{"formula": "ordered MgTe0.25S0.75", "sg": "Cm", "xc": "LAK", "atomic volume [Å³/atom]": 25.3}
{"formula": "CuNbPtRh", "sg": "I-4m2", "xc": "PBEsol", "N(E) within ~0.2 eV of EF [states/eV per atom]": 0.418, "average vF [10⁵ m/s]": 5.664, "G_Hill [GPa]": 100.2, "Hill-averaged Young's modulus [GPa]": 265.3, "elastic stiffness constant C11 [GPa]": 322.9, "elastic stiffness constant C12 [GPa]": 213.8}
{"formula": "SiBiTe3", "case": "sheet", "xc": "HSE06", "E_vac − E_CBM [eV]": 3.76}
{"formula": "La2O4SSc2Se", "sg": "Amm2", "xc": "HSE06", "mass per unit volume [g/cm³]": 5.112, "⟨dNN⟩ [Å]": 2.332, "length of lattice vector a [Å]": 5.353, "b-axis lattice constant [Å]": 5.424, "lattice parameter c [Å]": 12.15, "Se–neighbour distance averaged over the 21 closest atoms [Å]": 3.540}
{"formula": "4Hb-tantalum disulphide", "case": "ultrathin sheet, 3 layers", "xc": "rVV10", "energy of cleavage [J m-2]": 0.58}
{"formula": "Ag2Ga7Sr3", "sg": "C2/m", "case": "neutral vacancy on the strontium sublattice (20-fold site), 36-atom cell, from the pure elements", "xc": "PET-OMAD-S (machine-learned potential)", "formation enthalpy [eV]": 2.48}
{"formula": "Ge7S2Se3Te2", "sg": "Cm", "case": "neutral fluorine interstitial, 42-atom cell, from the pure elements", "xc": "LDA", "remark": "doubtful: it includes the strain energy of another functional's geometry", "formation enthalpy [eV]": -2.42}
{"formula": "Au7Ag5", "sg": "C2/m", "xc": "PBEsol", "remark": "doubtful", "N(E) within ~0.4 eV of EF [states/eV per atom]": 0.256}
{"formula": "CoFe2(11-20)", "sg": "P-6m2", "case": "4.9 Å film", "xc": "HSEsol", "theoretical band gap [eV]": 0.00}
{"formula": "Al3Cu2NiScY2", "sg": "Amm2", "xc": "HISS", "N(E) within ~0.4 eV of EF [states/eV per atom]": 0.519}
{"formula": "As2Hf3Sb2Zr", "sg": "P3m1", "case": "neutral arsenic interstitial, 32-atom cell", "xc": "r²SCAN", "N(E) within ~0.4 eV of EF [states/eV per atom]": 0.369}
{"formula": "Ti6Co7Al16", "sg": "Fm-3m", "case": "Fe substituting for Co (site 1 of 2), 1 in 7", "xc": "PBEsol", "length of lattice vector a [Å]": 11.67, "doped-site bond distance d_avg, averaged over the 8 nearest neighbours [Å]": 2.395, "change in average atomic volume [%]": 0.120}
{"formula": "Cu2Ge3Sr3", "sg": "Cmcm", "case": "neutral vacancy on the strontium sublattice (9-fold site), 32-atom cell, from the pure elements", "xc": "optPBE-vdW", "remark": "doubtful: it includes the strain energy of another functional's geometry", "formation enthalpy [eV]": 2.57}
{"formula": "CaRuO3", "case": "(001) film, about 8 Å thick, with Se for the outermost O", "xc": "HSE06", "N(E) within ~0.2 eV of EF [states/eV per atom]": 0.107, "spin polarization around the Fermi energy [%]": -100, "maximum atom-resolved spin moment [μB]": 1.022}
{"formula": "In3MoPt12", "sg": "P4/mmm", "case": "neutral vacancy on the platinum sublattice (site 2 of 5), 32-atom cell", "xc": "r²SCAN+SOC", "N(E) within ~0.4 eV of EF [states/eV per atom]": 0.617}
{"formula": "BiGaO3", "sg": "R-3", "case": "(11-20) surface, 10.3 Å film", "xc": "LDA", "VBM depth below vacuum [eV]": 6.22}